Simulation summary

When SnInAu8Pd2 (space group P-1) (biaxially strained by -2.25% in the (001) plane) is calculated with AM05, the density of states within about 0.4 eV of the Fermi level is 0.323 states/eV per atom. We ran DFT-PBEsol on CuSmGe (space group Cmcm) and found that its density of states within about 0.4 eV of the Fermi level is 2.654 states/eV per atom and its largest spin moment on one atom is 5.508 μB. We ran MS2 on TiNbSi4 (space group C2/m) and found that its density of states within about 0.4 eV of the Fermi level is 0.395 states/eV per atom. When paramontroseite VO2 (space group Pnma) is calculated with optB88-vdW, the density of states within about 0.4 eV of the Fermi level is 0.529 states/eV per atom, the spin polarisation near the Fermi level is 87.59 % and the largest spin moment on one atom is 1.021 μB. When TiTaSi4 (space group P2/c) (biaxially strained by -1.5% in the (100) plane) is calculated with r2SCAN+SOC, the density of states within about 0.4 eV of the Fermi level is 0.258 states/eV per atom. When RuMnNb4 (space group Amm2) is calculated with r2SCAN-L, the density of states within about 0.4 eV of the Fermi level is 0.702 states/eV per atom. When In4Ti7 (space group R-3m) (+0.5% uniaxial deformation along [0001]) is calculated with DFT-PBEsol, the density of states within about 0.4 eV of the Fermi level is 1.342 states/eV per atom, the spin polarisation near the Fermi level is -2.45 %, the energy relative to the unstrained cell is 0.139 meV/atom and the uniaxial stress, positive in tension is 0.932 GPa. When NiZn13 (space group C2/m) is calculated with vdW-DF-cx, the density of states within about 0.4 eV of the Fermi level is 0.235 states/eV per atom. When In9CuNi5 (space group P31m) is calculated with BEEF-vdW, the density of states within about 0.4 eV of the Fermi level is 0.305 states/eV per atom. We ran rev-vdW-DF2 on Pt4S3SeTe4 (space group P3m1) (remark: doubtful) and found that its density of states within about 0.4 eV of the Fermi level is 0.577 states/eV per atom. When Pb3GeSi10 (space group R3m) (on the lattice of Sn3GeSi10) is calculated with DFT-r2SCAN, the density of states within about 0.4 eV of the Fermi level is 0.113 states/eV per atom. When Ni3Cr3Ca2SrP6 (space group F222) (pressure: 3 GPa) is calculated with DFT (LDA), the density of states within about 0.4 eV of the Fermi level is 0.631 states/eV per atom.